First-principles data

HSE06 with r2SCAN's spin-orbit shift run on 1L-hafnium triselenide/1L-molybdenum disulfide finished: theoretical Eg(bottom layer) = 2.074 eV, theoretical Eg(top layer) = 1.053 eV
HSE06 with r2SCAN's spin-orbit shift run on 1L-WSSe/1L-PtSTe finished: theoretical Eg(bottom layer) = 1.230 eV, theoretical Eg(top layer) = 1.904 eV
HSE06 with r2SCAN's spin-orbit shift run on 1L-tellurium dioxide/1L-tin disulfide finished: theoretical Eg(bottom layer) = 2.457 eV, theoretical Eg(top layer) = 3.665 eV
HSE06 with r2SCAN's spin-orbit shift run on 1L-MoTeS/1L-tungsten disulfide finished: theoretical Eg(bottom layer) = 2.044 eV, theoretical Eg(top layer) = 1.490 eV
HSE06 with r2SCAN's spin-orbit shift run on HfSSe on WTe2 (remark: unreliable, as it has next to no gap) finished: theoretical Eg(bottom layer) = 1.139 eV, theoretical Eg(top layer) = 1.411 eV
HSE06 with r2SCAN's spin-orbit shift run on 1L-ZrSeS/1L-molybdenum disulfide finished: theoretical Eg(bottom layer) = 2.074 eV, theoretical Eg(top layer) = 1.376 eV
HSE06 with r2SCAN's spin-orbit shift run on 1L-gallium selenide/1L-ZnPS3 finished: theoretical Eg(bottom layer) = 3.430 eV, theoretical Eg(top layer) = 2.983 eV
HSE06 with r2SCAN's spin-orbit shift run on 1L-tungsten ditelluride/1L-hafnium disulfide (remark: unreliable, as it has next to no gap) finished: theoretical Eg(bottom layer) = 2.007 eV, theoretical Eg(top layer) = 1.139 eV
HSE06 with r2SCAN's spin-orbit shift run on In2Se3-tet on SnSb2Te4 finished: theoretical Eg(bottom layer) = 0.585 eV, theoretical Eg(top layer) = 1.504 eV
HSE06 with r2SCAN's spin-orbit shift run on PtTeS on TiNBr finished: theoretical Eg(bottom layer) = 1.597 eV, theoretical Eg(top layer) = 1.230 eV
HSE06 with r2SCAN's spin-orbit shift run on HfNI on GaS finished: theoretical Eg(bottom layer) = 3.297 eV, theoretical Eg(top layer) = 1.367 eV
HSE06 with r2SCAN's spin-orbit shift run on HfSe3 on PtTe2 (remark: unreliable, as it has next to no gap) finished: theoretical Eg(bottom layer) = 0.646 eV, theoretical Eg(top layer) = 1.053 eV
HSE06 with r2SCAN's spin-orbit shift run on 1L-MoxW1−xS2 (x = 0.25)/1L-In2Se3-oct finished: theoretical Eg(bottom layer) = 1.504 eV, theoretical Eg(top layer) = 2.048 eV
HSE06 with r2SCAN's spin-orbit shift run on 1L-tin diselenide/1L-MoxW1−xS2 (x = 0.25) finished: theoretical Eg(bottom layer) = 2.048 eV, theoretical Eg(top layer) = 1.452 eV
HSE06 with r2SCAN's spin-orbit shift run on 1L-tungsten ditelluride/1L-PtSeTe finished: theoretical Eg(bottom layer) = 1.131 eV, theoretical Eg(top layer) = 1.139 eV
HSE06 with r2SCAN's spin-orbit shift run on GeH on SnS finished: theoretical Eg(bottom layer) = 2.126 eV, theoretical Eg(top layer) = 1.952 eV